## BaSnO3(110) grown on AlWO4(20-1)
r2SCAN+rVV10 results
work of separation: 0.72 J/m²
shortest distance across: 1.84 Å
interface dipole: -0.69 eV

## CdSnAs2(110)/InAs(110) heterointerface
r2SCAN+rVV10 results
remark: not checked against measurements
valence offset (film less substrate): 0.02 eV
conduction offset (film less substrate): -0.01 eV

## Na0.5K0.5SbO3/NaSb0.5Ta0.5O3 heterojunction, (001) orientation, at the in-plane lattice constant of SrTiO3
a dielectric-dependent hybrid + spin-orbit coupling results
hole barrier from the first layer into the second: -0.044 eV
calculated first layer's gap: 2.540 eV
calculated second layer's gap: 5.286 eV

## PtO2(110) grown on In4Sn3O12(01-1)
r2SCAN+rVV10 results
work of separation: 1.94 J/m²
shortest distance across: 1.98 Å
interface dipole: 1.06 eV

## cubic CdS(110)/NiFe2O4(100) [spinel (110)] heterointerface
r2SCAN+rVV10 with HSE06 band edges results
valence offset (film less substrate): -0.03 eV
conduction offset (film less substrate): -0.44 eV

## cubic TaN(100) grown on Al(100)
r2SCAN+rVV10 results
work of separation: 1.87 J/m²
shortest distance across: 2.01 Å
contact potential: -1.38 eV

## TaSi2(0001) grown on BaGeO3(001)
r2SCAN+rVV10 results
remark: this method failed a lab check: work of separation
work of separation: 0.89 J/m²

## TaSb2(20-1) grown on rhombohedral LaAlO3(10-14)
r2SCAN+rVV10 results
remark: this method failed a lab check: work of separation
work of separation: 0.54 J/m²

## VB(010)/cubic GaN(110) Schottky contact
r2SCAN+rVV10 with HSE06 band edges results
remark: this method failed a lab check: a barrier's change between two metals on one substrate
electron barrier: 0.62 eV
hole barrier: 2.39 eV

## PdSi/AlAs(001) interface
r2SCAN with HSE06 band edges results
remark: this method failed a lab check: a barrier's change between two contacts on one III–V crystal; this method failed a lab check: a barrier's change between two nitrides or other such compounds on Si or Ge
electron barrier: 0.96 eV
hole barrier: 1.03 eV

## LaSeF(10-12) grown on Bi2Al4O9(100)
r2SCAN+rVV10 results
work of separation: 0.84 J/m²
shortest distance across: 2.19 Å
interface dipole: 0.95 eV

## TmIn3(110) grown on perovskite CaSnO3(100)
r2SCAN+rVV10 results
remark: this method failed a lab check: work of separation
work of separation: 2.23 J/m²

## crystalline RhW on amorphous HfO2 with 2 O/nm² between them
r2SCAN results
remark: a learned potential made the glass
work function of the parted electrode: 5.209 eV
unrelaxed work of separation: 2.547 J/m²

## GaAs0.625P0.125Sb0.25/Al0.125Ga0.875P0.5Sb0.5 heterojunction, (110) orientation, at the in-plane lattice constant of GaAs
HSE06 + spin-orbit coupling results
electron barrier from the first layer into the second: -0.056 eV
hole barrier from the first layer into the second: 0.012 eV
calculated first layer's gap: 1.091 eV
calculated second layer's gap: 1.047 eV

## cubic GaN(110) grown on LiZnP(110)
r2SCAN+rVV10 results
work of separation: 1.10 J/m²
shortest distance across: 1.96 Å
interface dipole: 0.50 eV

## Fm-3m HfO2(110), distorted by relaxation, on P42/mnm IrO2(100)
r2SCAN+rVV10 results
remark: this method missed its lab check
static permittivity of the film's bulk crystal along the normal: 31.9
electronic permittivity of the film's bulk crystal along the normal: 4.93